Computed values

With HSE06, we obtain for tantalum at the aluminum position in α-aluminium oxide (charge -3, spin 1/2, about C1 symmetry, nucleus: O with 3 Al at 1.80 to 2.10 Å and 1 Ta at 2.15 Å, 2.15 Å from the atom with the most spin) (remark: this charge is never the stable one) a p-orbital spin population in the atom's PAW sphere of 0.024 electrons.